Calculated properties

We ran LDA on rammelsbergite (NiAs2) in Pnnm and found that its density of states within about 0.2 eV of the Fermi level is 0.407 states/eV per atom. When tetragonal AuBi in P4/mmm is calculated with PBE, the resistivity times mean free path, ρλ (along c) is 8.958 10⁻¹⁶ Ω m². We ran RPBE on alpha-LiAlO2 in R-3m (-1% uniaxial strain along [0001]) (remark: without LO-TO splitting) and found that its highest zone-center phonon frequency is 696 cm-1. When MnCoPd2 in Pmmm is calculated with PBE, the volume is 14 Å³/atom. We ran PBE on CsCl-type MgSc ([110] axis strained uniaxially by +1.6%) and found that its theoretical band gap is 0.0 eV. When Ti3Mo3Si4 in Amm2 (on the lattice of Ti3Mo3Ga4) is calculated with PBE, the density of states within about 0.2 eV of the Fermi level is 0.782 states/eV per atom. We ran PET-OMAD-S (machine-learned potential) on tetragonal ordered TlCl0.5Br0.5 in P4/mmm and found that its energy relative to the R-3m order is 6.272 meV/atom. We ran rev-vdW-DF2 on trigonal CdGe2I6 in P-3m1 ((0001) plane strained biaxially by +3%) (remark: doubtful) and found that its hole mass (harmonic mean over directions) is 0.788 m_e. When monoclinic RuNi3Ge2Si2 in Pm ((001) plane strained biaxially by -2%) is calculated with PBEsol, the volume is 13 Å³/atom. We ran r²SCAN on orthorhombic TiVSi4 in F222 (remark: doubtful: it includes the strain energy of another functional's geometry) and found that its formation energy is -0.5 eV/atom. When orthorhombic K2Pd3Se4 in Fddd is calculated with PBEsol, the volume is 25 Å³/atom. When monoclinic Ge5Sn in P2/m ((001) plane strained biaxially by +2.4%) is calculated with SevenNet-l3i5 (machine-learned potential), the energy relative to the unstrained cell is 7.498 meV/atom and the mean in-plane stress, positive in tension is 1.903 GPa.